Calculated properties

## (0001) surface of β-Si3N4 covered with 6.0 F/nm² and 6.0 NH/nm², ligand transfer F* + AlCl(CH3)2 → Cl* + AlF(CH3)2, which hands Cl to a top Si atom (originally bonded to 3 N and 1 F), 1.50 nm² surface cell
r²SCAN+rVV10 results
Cl-Si distance of the newly formed bond in the product: 2.07 angstrom